Simulation summary

We ran DFT-PBEsol on Sb3AlP3As (Amm2, No. 38) and found that its mass per unit volume is 5.596 g/cm^3, its mean nearest-neighbor separation is 2.657 Å, its a-axis length is 3.899 Å, its b-axis lattice constant is 11.01 Å, its unit-cell edge length c is 7.745 Å and its average bond length from Sb to its 4 closest atoms is 2.754 Å.